DFT results

| formula | symmetry | system | method | remark | smallest-magnitude principal value of the ¹H hyperfine tensor [MHz] | intermediate-magnitude principal value of the ¹H hyperfine tensor [MHz] | strongest principal component of the ¹H hyperfine interaction [MHz] |
|---|---|---|---|---|---|---|---|
| zirconium(IV) silicate | I41/amd | phosphorus–hydrogen defect pair (P_Si–H_i), charge -1, spin 1/2, about C1 symmetry, nucleus: H with 1 P at 1.38 Å, part of the defect, 5.06 Å from the atom with the most spin | hybrid DFT (HSE06) | this charge is never the stable one | -0.08 | -0.22 | 1.96 |
| theta-Al2O3 | C2/m | N on O's site next to interstitial H, charge -1, spin 1/2, on the O site with 3 Al at a mean 1.83 Å, about Cs symmetry, nucleus: H with 1 N at 1.09 Å, part of the defect and with the most spin | hybrid DFT (HSE06) | this charge is never the stable one | -33.0 | -37.0 | 66.5 |